DFT results

Compound & Case & Theory & Remark & Result \\
\hline
c-Si & Au–Se complex ($\mathrm{Au_{Si}}$–$\mathrm{Se_{Si}}$), charge +1, spin 1, about C3v symmetry, nucleus: Si with 4 Si at 2.35 to 2.36 Å, 5.84 Å from the atom with the most spin, mean of 3 alike & HSE06 & the ground state is unsure & net spin within the atom's Voronoi cell 0.019 electrons; atomic s spin population ρ$_s$ (PAW sphere) 0.001 electrons; PAW-sphere p spin population of the atom 0.008 electrons; atomic d spin population ρ$_d$ (PAW sphere) 0.001 electrons \\
bare W(110) surface & surface W atom (bonded to 10 W, and to F of the adsorbate; 0.1 Å above the adsorbate-free surface's top heavy atom; one of 3 alike) beside intact adsorbed WF6, adsorbed at an areal density of 0.88/nm² & r2SCAN on r2SCAN+rVV10 geometries & at best metastable, as a reacted form is lower & ground-state Bader charge of W 0.29 e; Bader charge of W with the core hole (hole charge included) -0.28 e; full span of initial-state W 4f7/2 XPS shifts within the set of like atoms (highest − lowest) 0.11 eV \\
formation of PtH(CH$_2$CHCH$_2$)$_2$(GeH$_3$) from Pt(CH$_2$CHCH$_2$)$_2$ and GeH$_4$ by gas-phase oxidative addition & - & PBE0-D3(BJ)//ωB97X-D3(BJ) & the same calculation in ωB97M-V missed its lab check on activation energies & activation enthalpy ΔH‡ at 298 K for the singlet pathway from isolated reactants 26.5 kJ mol⁻¹ \\
a-Ga-Zn-O (cation ratio Ga:Zn = 2:1) & Ga atom (neighbours O at 1.87, 1.90, 1.92, 1.95 and 2.09 Å; nearest metal Ga at 2.94 Å; 2.3 Å from the defect) at interstitial H (charge +1; as a hydroxyl; nearest metals Ga at 2.3 Å, Zn at 2.5 Å, Zn at 2.5 Å, Ga at 2.9 Å and Ga at 3.1 Å) & LAK on r2SCAN geometries & such values missed their lab check; a learned potential made the glass & ⁷¹Ga quadrupolar coupling constant C_Q 32.8 MHz; asymmetry η$_Q$ of the quadrupole coupling tensor 0.43 \\